reaction Ta((CH3)3CNH)(NH)* → Ta((CH3)3CNH2)N* on N-terminated ε-TaN(10-11) by harmonic transition-state theory on r2SCAN+rVV10//rev-vdW-DF2 (remark: the same calculation in rev-vdW-DF2 missed its lab check on barriers) -> log10 of the forward rate constant in s⁻¹ (200 °C) -5.1, log10 of the forward rate constant in s⁻¹ (300 °C) -1.9, log10 of the forward rate constant in s⁻¹ (400 °C) 0.3, log10 of the backward rate constant in s⁻¹ (300 °C) 2.4
pristine (010) facet of Pnma NiSi (smallest lattice constant b), O atom (bonded to Mo, and to Si of the surface) of intact adsorbed MoOCl4, surface coverage 0.89 nm⁻² by RPBE ΔSCF on r2SCAN+rVV10 geometries (remark: not checked against measurements; the thin slab distorts; the surface is metastable, as it has a lower form; at best metastable, as a reacted form is lower) -> core-level O 1s binding-energy shift (relative to O bonded to Mo in gaseous MoOCl4, after adding the adsorbate-free surface's work function) -3.83 eV
bare amorphous Al2O3, reaction MoCl5 → MoCl4* + Cl* at a full inhibitor layer of (dimethylamino)trimethylsilane (bound by SiMe3(NMe2) → SiC4H12N* + CH3*; 0.9 per nm²), 1.11 nm² cell by r2SCAN+rVV10 (remark: not checked against measurements; one patch of a glass that a learned potential made) -> reaction energy (from the separated reactants to the adsorbed products) -1.61 eV
amorphous 3:1:2 indium-gallium-zinc oxide, Ga atom (neighbours O at 1.83, 1.83 and 1.86 Å; nearest metal In at 2.78 Å; 1.79 Å from the defect) with the most spin in its sphere at an O vacancy (charge +1; the missing O was bonded to 1 In, 1 Ga and 2 Zn; nearest metals Ga at 1.8 Å, In at 2.0 Å, Zn at 2.6 Å, Zn at 2.8 Å and Zn at 2.9 Å) by LAK on r2SCAN geometries (remark: not checked against measurements; a learned potential made the glass; the structure isn't a minimum in HSE06; the isotropic part lacks core polarization; this form is never the stable one in HSE06) -> isotropic ⁶⁹Ga hyperfine coupling 1370 MHz, principal ⁶⁹Ga hyperfine value (smallest in size) 1299 MHz, principal ⁶⁹Ga hyperfine value (middle in size) 1300 MHz, principal ⁶⁹Ga hyperfine value (largest in size) 1510 MHz
otherwise H-covered diamond(001)-2×1, reaction Cl* + H* → HCl(g) (recombinative desorption) at the two atoms of one dimer (C-Cl and C-H), 1.01 nm² cell by r2SCAN+rVV10 (remark: the saddle covers only part of the step) -> zero-point correction to the activation barrier -0.10 eV
Σ51 (551)[1-10] symmetric tilt grain boundary in CsCl-type RhAl by PBEsol + Landauer transport (remark: the same calculation in r2SCAN missed its lab check on pure metals' clean boundaries) -> specific resistance 2.74 fΩ m², mean electron reflection probability 53.7 %, Landauer conductance per area 0.1963 ×10¹⁵ S/m²
a-Ga-Zn-O (cation ratio Ga:Zn = 1:2), O atom (bonded to 1 Ga and 3 Zn; to 1 Ga and 2 Zn without the defect; 3.17 Å from the defect) at an O vacancy holding one H (charge -1; as H on metal; the missing O was bonded to 2 Ga and 2 Zn; nearest metals Ga at 1.8 Å, Zn at 2.6 Å, Zn at 2.8 Å, Zn at 3.3 Å and Zn at 3.4 Å) by LAK on r2SCAN geometries (remark: such values missed their lab check; a learned potential made the glass; metals trap two of the electrons, and in HSE06 such forms are almost never as stable as charge +1; includes a lasting rearrangement of the glass) -> quadrupole coupling C_Q of ¹⁷O 3.14 MHz
third transition state in the aqueous cleavage of the Si-N bond of Si(NH2)3-NHBH2 (a cluster model of SiBN) by HF with H3O⁺, 3 further explicit waters, etchant at 1 mol/L, its parts already together, associative path; at this point: 2 H transfers by B3LYP-D4/C-PCM -> Si-N distance (bond to the leaving group) 1.744 Å, magnitude of the imaginary frequency 921 cm-1
H/Si(110), reaction GaCl3(g) + H* → GaCl2* + HCl(g) (exchange with a surface group; the two bonds swap partners) at a surface Si atom, surface supercell of 1.25 nm² by r2SCAN+rVV10 (remark: not checked against measurements; a higher saddle may lie on the way; other bonds change too) -> activation barrier (from the adsorbed state) 1.45 eV, transition-state energy (relative to the separated reactants) 0.86 eV, reverse barrier (from the adsorbed products) 0.84 eV, overall barrier (largest rise from any state to a later one, desorption included) 1.45 eV
an As dangling bond (backed by two Ga and one In) with added H near the interface of Al2O3 on In0.5Ga0.5As(110), 0.6 Å into the In0.5Ga0.5As from interface 1, the upper (110) face of In0.5Ga0.5As against Al2O3 by hybrid DFT (HSE06) (remark: one site in one model) -> net spin moment (charge state +1) 1 μB, largest Hirshfeld spin of one atom, on As (charge state +1) 0.70 μB
elementary step H2O* → OH* + H* on the Si-terminated (011) surface of IrSi (axes b < a < c) by harmonic transition-state theory on RPBE//rev-vdW-DF2 -> log10 of the forward rate constant in s⁻¹ (200 °C) 10.8, log10 of the forward rate constant in s⁻¹ (300 °C) 11.1, log10 of the forward rate constant in s⁻¹ (400 °C) 11.3, log10 of the backward rate constant in s⁻¹ (300 °C, per site at unit coverages) 2.7, log10 of the reaction probability per collision from the gas (300 °C) -2.1
reaction ZnCl(OAc)(g) + e⁻ → Zn(OAc)⁻(g, rearranged) + Cl(g) by PBE0-D3(BJ)//ωB97X-D3(BJ) (remark: not checked against measurements) -> thermochemical threshold energy at 0 K 2.64 eV
polar orthorhombic (Pca21) ZrO2 with Ga on 3.12% of the cation sites, Sc on 3.12% of the cation sites and compensating vacancies on 1.56% of the O sites, stress-free, one quasi-random Zr30GaScO63 cell, single domain, axis 1 the long one and 3 along the polarization as counted from fluorite by DFT-PBEsol (remark: not checked against measurements) -> elastic constant C44 71 GPa, elastic constant C55 70 GPa, elastic constant C66 106 GPa
amorphous SiO2 with a surface OH density of 4.1 nm⁻², band of the O-H stretch of hydrogen-bonded OH bonded to Si (the 2nd highest in wavenumber of 3 such; one mode per cell) at the reacting site after the step O-H* + SiMe3(NMe2) → O-SiMe2(NMe2)* + CH4, simulation cell of 1.5 nm² by r2SCAN+rVV10 (remark: one small patch, and a learned potential made the glass; noisy force constants; the product may have lower forms) -> Cartesian force constant between the bond's two atoms (along the bond) 39.3 eV/Å²
aqueous conversion of [Cu(C2H7O7P2)(H2O)4]⁺ (octahedral, doublet, ligand bound by 1 alcohol OH and 1 phosphoryl O, protonated at coordinated alcohol O and phosphoryl O ×3) to [Cu(C2H7O7P2)(H2O)4]⁺ (square pyramidal, doublet, ligand bound by 1 phosphoryl O, protonated at alcohol O and phosphoryl O ×3), ligand, in any protonation state: 1-hydroxyethane-1,1-diphosphonate by ωB97M-V/SMD//B3LYP-D4 with no outer waters (remark: not checked against measurements) -> standard Gibbs energy change at 25 °C 11.3 kJ/mol
decomposition of surface-bound Al(CH3)Cl to surface-bound Al(CH3) and chlorine adatom on Rh(211) by r2SCAN+rVV10//rev-vdW-DF2 (remark: this method puts whole depositions too far uphill; the slab's lower magnetic state isn't used) -> reaction energy (each species adsorbed separately) -0.49 eV